Computed values

Compound & Case & Functional & Remark & Result \\
\hline
6-layer stack of MoS2 in AbA CaC AbA CaC AbA BcB stacking & bottom-up stacking notation, uppercase anions & r2SCAN+rVV10 & - & lattice constant (fixed at the lone layer's) 3.171 Å; electrostatic potential step (vacuum above minus below) -56.0 mV; out-of-plane 2D polarization (positive upward) -0.496 pC/m \\
anatase TiO2 co-doped with 3 Sb and 1 Li on Ti sites per 16 formula units & most stable configuration found, fully relaxed cell, C2 symmetry, ideal anatase axes with a ≤ b & DFT-LDA & not checked against measurements; includes local shifts around the defects & mean polar displacement of Ti along a 0.006 Å; mean polar displacement of Ti along b 0.006 Å; mean polar displacement of Ti along c 0.000 Å; ionic polarization from formal charges 0.7 μC/cm² \\